Simulation summary

| Formula | Symmetry | System | Method | Remark | Result |
|---|---|---|---|---|---|
| Ag₂HgSe₂SiTe₂ | Aem2 | - | GGA-PBEsol | - | median energy of the optical transitions 2.892 eV |
| ordered BaSi₀.₂₅Ge₀.₇₅N₂ | P-4 | - | HSE06 hybrid DFT | - | median energy of the optical transitions 8.274 eV; energy of mixing from BaSiN2 and BaGeN2 in the I-42d structure 9.502 meV/atom |
| CdCsO₄TiTl | I-4 | - | BEEF-vdW | - | median energy of the optical transitions 6.290 eV |
| NiCdF6 | R-3 | Zn substituting for Cd, 1 in 4 | GGA-PBEsol | doubtful: two programs disagree under PBEsol | median energy of the optical transitions 3.174 eV |
| Sr2MgH6 | P-3m1 | - | PBE0 | - | median energy of the optical transitions 7.789 eV |
| cuprous nitrate (CuNO₃) | R-3c | - | GGA-PBEsol | - | median energy of the optical transitions 1.306 eV |
| ZnCd4Se4S | I-4 | - | HSE06 hybrid DFT | - | median energy of the optical transitions 6.355 eV; energy of mixing from ZnCd4Se5 and ZnCd4S5 in the I-4 structure 2.307 meV/atom |
| Ga5AlN5As | P3 | - | r2SCAN meta-GGA | - | median energy of the optical transitions 6.663 eV |
| ordered Sc₂Si₀.₅Ge₁.₅O₇ | R-3m | - | r2SCAN0 | - | median energy of the optical transitions 11.85 eV |
| Se₂SnZn | Pmn2₁ | - | r2SCAN+rVV10 | doubtful: so small a gap may close between the k-points | median energy of the optical transitions 2.751 eV |
| perovskite bismuth indate | Pna2₁ | - | TPSSh | - | median energy of the optical transitions 6.913 eV |
| Cs2LiAgBrCl3 | Pmm2 | - | M11 | - | median energy of the optical transitions 16.31 eV |
| Mg3SnSTe2Se | Cm | - | MN15 | - | median energy of the optical transitions 5.949 eV |
| zinc monoxide (ZnO) | - | - | r2SCAN meta-GGA | - | median energy of the optical transitions 8.044 eV |
| O₃Sn₂Zn | Pmn2₁ | - | AK13 | - | median energy of the optical transitions 5.085 eV |
| pyrochlore scandium pyrosilicate | Fd-3m | - | r2SCAN0 | - | median energy of the optical transitions 13.17 eV |
| β-cristobalite-type germanium(IV) oxide | I-42d | - | GGA-PBEsol | - | median energy of the optical transitions 9.800 eV |
| Mg2Si | Fm-3m | - | SCAN | - | median energy of the optical transitions 3.207 eV |
| MgAsSe3 | R-3 | - | SCAN+rVV10 | - | median energy of the optical transitions 4.837 eV |
| CsKS | Pnma | - | WC | - | median energy of the optical transitions 5.564 eV |
| Bi4SeTe5 | P2/m | - | HSE06+D3 | - | median energy of the optical transitions 2.646 eV |
| tetragonal lead(II) titanate | P4mm | - | RS-DDH | - | median energy of the optical transitions 7.978 eV |
| PdSe₃Si | C2/m | - | r2SCAN+rVV10 | - | median energy of the optical transitions 4.152 eV |
| O₁₂TeW₃ | R-3 | - | HSE06 hybrid DFT | - | median energy of the optical transitions 5.870 eV |